Simulation summary

Task: estimate the non-SCC DFTB+LJ (tight binding) result for C₅₂H₃₂N₆ (No. 2) (at 1 GPa).
Answer: computed direct gap E_g,dir 1.547 eV

Task: estimate the DD-RSH-CAM result for C₄H₂₀Cl₆Ir₂O₆ (No. 2) (at 4 GPa).
Answer: computed direct gap E_g,dir 6.008 eV

Q: What does LDA give for In₂TeSe (No. 186) (remark: doubtful: the gap is so narrow that the bands may be crossed or inverted)?
A: The computed direct gap E_g,dir is 0.044 eV.

Task: estimate the HSE06@PBE result for Ga₂Al₄P₅As (No. 8) (+3% biaxial strain in the (001) plane, other dimensions held).
Answer: computed direct gap E_g,dir 2.463 eV

Q: What does HSE06+D3 give for carbon dioxide (No. 62) (started as Pna21)?
A: The computed direct gap E_g,dir is 8.443 eV and the energy relative to the Pnma phase is 0.05 meV/atom.

Q: What does optB88-vdW give for caesium uranate (No. 139) (+0.75% biaxial strain in the (001) plane)?
A: The computed direct gap E_g,dir is 1.792 eV.

Task: estimate the HSE result for K₅PdAgO₂ (No. 123) (+2% uniaxial strain along [001], other dimensions held).
Answer: computed direct gap E_g,dir 1.017 eV, E_strained − E_unstrained 1.859 meV/atom and uniaxial stress σ (positive in tension) 1.058 GPa

Q: What does HSE give for Ba2N6BrCl (Pm)?
A: The computed direct gap E_g,dir is 5.578 eV.

Task: estimate the HSE12s result for IrN2 (P21/c).
Answer: computed direct gap E_g,dir 1.749 eV

Q: What does DSH give for CIN (No. 129)?
A: The computed direct gap E_g,dir is 7.612 eV.

Q: What does HSE give for RaSnCl₆ (No. 148)?
A: The computed direct gap E_g,dir is 4.141 eV and the orientationally averaged effective hole mass (harmonic average) is 2.419 m_0.

Q: What does rev-vdW-DF2 give for C4H9N (P21/c) (+2.25% shear strain between [100] and [010]) (remark: doubtful: the cell may not be fully relaxed)?
A: The computed direct gap E_g,dir is 5.200 eV.